DFT results

vdW-DF-cx gives ScSb (P6_3/mmc) a mean density of states in a window of roughly ±0.4 eV centred on E_F of 0.248 states/eV per atom.
r2SCAN+D3(BJ) gives 1T-TaS2 a mean density of states in a window of roughly ±0.4 eV centred on E_F of 0.459 states/eV per atom.
r2SCAN+rVV10 gives MoWCr10 (Pmmm) (periodic 1/1 multilayer) a mean density of states in a window of roughly ±0.4 eV centred on E_F of 0.670 states/eV per atom.
WC predicts that GdAlGa (P6/mmm) (periodic 1/1 multilayer) has a mean density of states in a window of roughly ±0.4 eV centred on E_F of 0.601 states/eV per atom, a spin polarization around the Fermi energy of -35.76 % and a highest spin moment of any atom of 7.005 μ_B.